DFT results

Formula  System  Theory  Remark  ¹⁷O quadrupolar coupling constant C_Q [MHz]
low-density amorphous InGaZnO<sub>4</sub> (4.75 g/cm³)  O atom (bonded to 1 In, 1 Ga and 1 Zn; 3.10 Å from the defect) at an O vacancy holding one H (charge -1; as H on metal; the missing O was bonded to 1 In, 1 Ga and 1 Zn; nearest metals In at 1.7 Å, Zn at 1.8 Å, Ga at 2.3 Å, In at 3.7 Å and In at 4.2 Å)  LAK on r2SCAN geometries  such values missed their lab check; a learned potential made the glass; metals trap two of the electrons, and in HSE06 such forms are almost never as stable as charge +1  -4.68